When Rh on Zr's site in monoclinic ZrO2 (P21/c) is calculated with HSE06 hybrid DFT, the nearest-neighbour Rh–O distance, charge state -1 is 1.97 Å, the displacement of Rh from the lattice site in charge state -1 is 0.30 Å, the nearest-neighbour Rh–O distance, charge state -2 is 2.00 Å, the displacement of Rh from the lattice site in charge state -2 is 0.34 Å, the nearest-neighbour Rh–O distance, charge state -3 is 1.99 Å and the displacement of Rh from the lattice site in charge state -3 is 0.90 Å.
We ran DD-RSH-CAM on rhodium substituting for zinc (Rh_{Zn}) in OZn and found that its nearest-neighbour Rh–O distance, charge state +3 is 1.80 Å, its displacement of Rh from the lattice site in charge state +3 is 0.30 Å, its nearest-neighbour Rh–O distance, charge state +2 is 1.87 Å, its displacement of Rh from the lattice site in charge state +2 is 0.33 Å, its nearest-neighbour Rh–O distance, charge state +1 is 2.01 Å and its displacement of Rh from the lattice site in charge state +1 is 0.03 Å.
When rhodium substituting for indium (Rh_{In}) in bixbyite In2O3 (Ia-3) (substitutional site 8a, coordination number 6 with O ligands, mean bond length at the site 2.18 Å) is calculated with HSE06 hybrid DFT, the nearest-neighbour Rh–O distance, charge state 0 is 2.07 Å and the displacement of Rh from the lattice site in charge state 0 is 0.00 Å.
When rhodium substituting for zinc (Rh_{Zn}) in GaInO4Zn (R3m) is calculated with HSE06 hybrid DFT, the nearest-neighbour Rh–O distance, charge state +3 is 1.81 Å, the displacement of Rh from the lattice site in charge state +3 is 0.21 Å, the nearest-neighbour Rh–O distance, charge state +2 is 1.89 Å, the displacement of Rh from the lattice site in charge state +2 is 0.22 Å, the nearest-neighbour Rh–O distance, charge state +1 is 2.02 Å and the displacement of Rh from the lattice site in charge state +1 is 0.18 Å.
We ran r2SCAN meta-GGA on rhodium substituting for titanium (Rh_{Ti}) in tetragonal BaO3Ti (P4mm) (remark: the perfect host is probably unstable at 0 K) and found that its nearest-neighbour Rh–O distance, charge state +2 is 1.89 Å, its displacement of Rh from the lattice site in charge state +2 is 0.12 Å, its nearest-neighbour Rh–O distance, charge state +1 is 1.89 Å, its displacement of Rh from the lattice site in charge state +1 is 0.13 Å, its nearest-neighbour Rh–O distance, charge state 0 is 1.99 Å and its displacement of Rh from the lattice site in charge state 0 is 0.12 Å.